TaNbC2(11-20) surface in P-6m2, 9.2 Å film by DFT-PBE => electronic density of states near the Fermi level (within about 0.2 eV) 0.550 states/eV per atom
RuTiO4 in Cmmm, (010) surface, 10.0 Å film by DFT-PBE => electronic density of states near the Fermi level (within about 0.2 eV) 0.479 states/eV per atom, degree of spin polarisation around E_F -21.15 %, largest atomic spin magnetic moment 0.846 μ_B